When PbSr3F8 in Pm-3m is calculated with DFT-PBE, the formation energy from the elements is -3.56 eV/atom.